RuO(dmpd) adsorbed on Ru(10-11), dmpd: 2,4-dimethylpentadienyl; rev-vdW-DF2; q_Bader(ads): -0.89 e; adsorption-induced work function change at a coverage of one adsorbate per 0.93 nm²: -1.10 eV; highest harmonic vibrational frequency of the adsorbate: 3098 cm^-1
gas-phase reaction CH2CHOH → CH2CHO + H; ωB97M(2)//PBE0-D3(BJ) (remark: not checked against measurements); ΔH_298K of reaction: 355.5 kJ mol⁻¹
pristine TiN(100) against an amorphous SiO₂ surface carrying 4.1 OH groups per nm², initial uptake of (2,4-dimethylpentadienyl)(ethylcyclopentadienyl)ruthenium after the inhibitor butanethiol (100 Pa; a full layer wherever it stays), precursor at 10 Pa; transition-state theory on rev-vdW-DF2//r2SCAN+rVV10 (no better than guessing on published processes) (remark: this method missed its lab check on sticking probabilities; first steps on ideal surfaces, not a film's selectivity; one patch of a glass that a learned potential made; the slab has a lower form; this approach missed its lab check on selectivity; uptake on SiO2 is rough; uptake on TiN(100) is rough); lg of the uptake rate on TiN(100) relative to that on SiO₂, at 250 °C: -70.6; lg of the uptake rate on TiN(100) relative to that on SiO₂, at 350 °C: -60.3
half-monolayer (2×1) phase of O in triply coordinated sites on Mo(110), C atom (bonded to 3 H and S) of intact adsorbed MeSH, coverage 0.89 per nm²; RPBE ΔSCF on r2SCAN+rVV10 geometries (remark: not checked against measurements; at best metastable, as a reacted form is lower); core-level C 1s binding-energy shift (relative to C bonded to 3 H and S in gaseous MeSH, after adding the adsorbate-free surface's work function): -1.44 eV